Simulation summary

When AuTl2Sn3 [#8] is calculated with r2SCAN meta-GGA, the elastic shear modulus is 10 GPa and the modulus of elasticity in tension is 28 GPa.
We ran r²SCAN+rVV10 on Ta2PdS6 [#12] and found that its elastic shear modulus is 28 GPa and its modulus of elasticity in tension is 70 GPa.
We ran r2SCAN meta-GGA on MgZn2Te3 [#44] and found that its elastic shear modulus is 20 GPa and its modulus of elasticity in tension is 52 GPa.
We ran r2SCAN meta-GGA on DyPtIn [#189] and found that its elastic shear modulus is 36 GPa and its modulus of elasticity in tension is 97 GPa.
We ran r2SCAN meta-GGA on NdAuGa3 [#107] and found that its elastic shear modulus is 37 GPa and its modulus of elasticity in tension is 98 GPa.
When YCuSb2 [P4/nmm] is calculated with r²SCAN+rVV10, the elastic shear modulus is 31 GPa and the modulus of elasticity in tension is 82 GPa.
We ran r2SCAN meta-GGA on NbPd6Cd [P4/mmm] and found that its elastic shear modulus is 73 GPa and its modulus of elasticity in tension is 193 GPa.
When BeHfTe [P4/nmm] is calculated with r²SCAN+rVV10, the elastic shear modulus is 26 GPa and the modulus of elasticity in tension is 66 GPa.
We ran r2SCAN meta-GGA on Ru5Si3 [#55] and found that its elastic shear modulus is 123 GPa and its modulus of elasticity in tension is 319 GPa.
When InIrO4 [#65] is calculated with DFT (PBEsol), the elastic shear modulus is 73 GPa and the modulus of elasticity in tension is 194 GPa.
When AgS2O6F2 [P21/c] is calculated with r²SCAN+rVV10, the elastic shear modulus is 6 GPa and the modulus of elasticity in tension is 17 GPa.
When BiTiNbO6 [#33] is calculated with r²SCAN+rVV10, the elastic shear modulus is 81 GPa and the modulus of elasticity in tension is 208 GPa.
We ran r2SCAN meta-GGA on La2Rh3Cu [#166] and found that its elastic shear modulus is 33 GPa and its modulus of elasticity in tension is 92 GPa.
We ran r²SCAN+rVV10 on Nb7Fe6 mu phase and found that its elastic shear modulus is 81 GPa and its modulus of elasticity in tension is 211 GPa.
We ran r2SCAN meta-GGA on ZrTiInN [#164] and found that its elastic shear modulus is 94 GPa and its modulus of elasticity in tension is 232 GPa.
When Ni5AsTe2 [#139] is calculated with r²SCAN+rVV10, the elastic shear modulus is 27 GPa and the modulus of elasticity in tension is 67 GPa.